Mn2AlSi (P4/mmm) | PBEsol+DMFT | largest persistent d-electron local moment in the paramagnet: 1.052 μB | maximum equal-time d-shell moment: 2.119 μB | ratio of the quasiparticle effective mass to the band mass: 2.339
orthorhombic Zr$_{2}$CrN$_{3}$(001) slab (#71), 9.3-Å-thick slab | PBEsol+DMFT | largest persistent d-electron local moment in the paramagnet: 2.799 μB | maximum equal-time d-shell moment: 3.104 μB
tetragonal Fe$_{6}$CoGe (#123), neutral Fe vacancy defect (Vac$_\text{Fe}$) (site 1 of 3), supercell size: 32 atoms | PBEsol+DMFT | largest persistent d-electron local moment in the paramagnet: 2.184 μB | maximum equal-time d-shell moment: 2.511 μB
orthorhombic SrCu$_{3}$O$_{4}$ (#65) | PBEsol+DMFT | largest persistent d-electron local moment in the paramagnet: 0.453 μB | maximum equal-time d-shell moment: 0.906 μB
tetragonal Co$_{5}$BSi$_{2}$ (#140) | PBEsol+DMFT | largest persistent d-electron local moment in the paramagnet: 0.599 μB | maximum equal-time d-shell moment: 1.456 μB | ratio of the quasiparticle effective mass to the band mass: 1.747
cubic Hf$_{2}$FeCu (#225) | PBEsol+DMFT | largest persistent d-electron local moment in the paramagnet: 0.433 μB | maximum equal-time d-shell moment: 1.756 μB
shandite-type Ni$_{3}$In$_{2}$Se$_{2}$ | PBEsol+DMFT | largest persistent d-electron local moment in the paramagnet: 0.079 μB | maximum equal-time d-shell moment: 0.982 μB
orthorhombic K$_{2}$NaFeO$_{3}$ (#67) | PBEsol+DMFT | largest persistent d-electron local moment in the paramagnet: 4.632 μB | maximum equal-time d-shell moment: 4.667 μB
Mn2CoAl (F-43m) | PBEsol+DMFT | largest persistent d-electron local moment in the paramagnet: 3.169 μB | maximum equal-time d-shell moment: 3.422 μB
tetragonal Fe$_{2}$GaSi (#123), In atom occupying a Si lattice site (In$_\text{Si}$), 1 out of 8 | PBEsol+DMFT | largest persistent d-electron local moment in the paramagnet: 0.424 μB | maximum equal-time d-shell moment: 1.697 μB
tetragonal W$_{4}$CoCuAl$_{10}$ (#123) | PBEsol+DMFT | largest persistent d-electron local moment in the paramagnet: 1.102 μB | maximum equal-time d-shell moment: 1.647 μB
hexagonal Hf$_{6}$FeAs$_{2}$ (#189) | PBEsol+DMFT | largest persistent d-electron local moment in the paramagnet: 0.311 μB | maximum equal-time d-shell moment: 1.746 μB | ratio of the quasiparticle effective mass to the band mass: 1.100
tetragonal Sr$_{2}$Ti$_{2}$As$_{2}$OF$_{2}$(100) slab (#139), 6.0-Å-thick slab | PBEsol+DMFT | largest persistent d-electron local moment in the paramagnet: 0.427 μB | maximum equal-time d-shell moment: 1.534 μB | ratio of the quasiparticle effective mass to the band mass: 1.311
tetragonal Mg$_{6}$YTi (#123) | PBEsol+DMFT | largest persistent d-electron local moment in the paramagnet: 2.228 μB | maximum equal-time d-shell moment: 2.633 μB
orthorhombic BaSr$_{3}$TiCoO$_{8}$ (#38) | PBEsol+DMFT | largest persistent d-electron local moment in the paramagnet: 0.995 μB | maximum equal-time d-shell moment: 1.540 μB
TaNbC2 (I41/amd) | PBEsol+DMFT | largest persistent d-electron local moment in the paramagnet: 0.062 μB | maximum equal-time d-shell moment: 1.651 μB | ratio of the quasiparticle effective mass to the band mass: 1.034
MnAu3 (P63/mmc), (0001) surface, 9.4 Å film | PBEsol+DMFT (remark: not the ground state) | largest persistent d-electron local moment in the paramagnet: 4.009 μB | maximum equal-time d-shell moment: 4.073 μB
orthorhombic FeB (#63) | PBEsol+DMFT | largest persistent d-electron local moment in the paramagnet: 0.983 μB | maximum equal-time d-shell moment: 1.927 μB
TiMnRh2 (P4/mmm) | PBEsol+DMFT | largest persistent d-electron local moment in the paramagnet: 4.025 μB | maximum equal-time d-shell moment: 4.114 μB
tetragonal MnFe$_{3}$Se$_{4}$ (#111), Au atom occupying a Mn lattice site (Au$_\text{Mn}$), 1 out of 4 | PBEsol+DMFT | largest persistent d-electron local moment in the paramagnet: 2.369 μB | maximum equal-time d-shell moment: 2.683 μB
monoclinic CrSb$_{3}$Se$_{6}$S$_{2}$ (#12) | PBEsol+DMFT | largest persistent d-electron local moment in the paramagnet: 2.737 μB | maximum equal-time d-shell moment: 3.082 μB
cubic MnPdCu$_{4}$ (#216) | PBEsol+DMFT | largest persistent d-electron local moment in the paramagnet: 3.890 μB | maximum equal-time d-shell moment: 3.974 μB
tetragonal ScMnGe(001) slab (#129), 13.4-Å-thick slab | PBEsol+DMFT | largest persistent d-electron local moment in the paramagnet: 2.267 μB | maximum equal-time d-shell moment: 2.807 μB
CrP$_{2}$, thin film exposing the (100) face, ~7 Å thick, outermost Cr replaced by Mo | PBEsol+DMFT | largest persistent d-electron local moment in the paramagnet: 0.220 μB | maximum equal-time d-shell moment: 1.841 μB | ratio of the quasiparticle effective mass to the band mass: 1.155